DFT results

DFT (r2SCAN) predicts that InAl2GaP2Sb2 [P1] has a formation energy of -0.38 eV/atom. DFT (PBEsol) predicts that YSiGe [#191] (2 + 2 superlattice) has a density of states within about 0.4 eV of the Fermi level of 0.501 states/eV per atom. DFT (r2SCAN) predicts that lead diselenide (PbSe2) [#140] has a volume of 27.3 Å³/atom. hybrid DFT (HSE06) gives chalcopyrite magnesium germanium arsenide a hole mass (harmonic mean over directions) of 0.204 m_e.